gaseous TiCl2(NH2)⁻, triplet, anion of: amidodichlorotitanium by ωB97M-V//ωB97X-D3(BJ) (remark: the singlet is spin-contaminated, so the true gap may differ much) -> electronic energy of the singlet state with respect to the triplet state 0.18 eV
gaseous MoFCl2⁺, triplet, cation of: dichlorofluoromolybdenum by ωB97M-V//ωB97X-D3(BJ) (remark: the singlet is spin-contaminated, so the true gap is probably about twice this) -> electronic energy of the singlet state with respect to the triplet state 0.24 eV
gaseous V(OMe)2⁻, triplet, anion of: dimethoxovanadium by B2GP-PLYP-D3(BJ)//ωB97X-D3(BJ) (remark: the singlet is spin-contaminated, so the true gap is probably about twice this; spin-contaminated) -> electronic energy of the singlet state with respect to the triplet state 0.20 eV
gaseous P(OMe), name: methoxophosphorus by PBE0-D3(BJ)//ωB97X-D3(BJ) (remark: the singlet is spin-contaminated, so the true gap is probably about twice this) -> electronic energy of the singlet state with respect to the triplet state 0.25 eV